- GaN, W<sub>Ga</sub>, charge +1, spin 1, about C3v symmetry, nucleus: Ga with 4 N at 1.94 to 1.98 Å, 3.28 Å from the atom with the most spin, mean of 3 alike: HSE06 hybrid DFT quadrupole coupling eQVzz/h of ⁶⁹Ga 10.2 MHz, field-gradient asymmetry η 0.05, net spin on the atom (in its Voronoi cell) 0.014 electrons, net s spin on the atom (in its PAW sphere) 0.004 electrons, net p spin on the atom (in its PAW sphere) 0.007 electrons, net d spin on the atom (in its PAW sphere) 0.002 electrons
- β-Ga2O3 (C2/m), Sr on Ga's site, charge +1, spin 1, on the Ga site with 6 O at a mean 2.00 Å, about Cs symmetry, nucleus: Ga with 6 O at 1.92 to 2.07 Å, 3.24 Å from the atom with the most spin, mean of 2 alike: r2SCAN on HSE06 geometries (remark: a lower, rearranged state exists) quadrupole coupling eQVzz/h of ⁶⁹Ga 9.31 MHz, net spin on the atom (in its Voronoi cell) -0.004 electrons